{"formula": "tetragonal CdS", "sg": "I4/m", "xc": "HSE", "lowest zone-center optical phonon frequency (negative if imaginary) [cm^-1]": 36.61}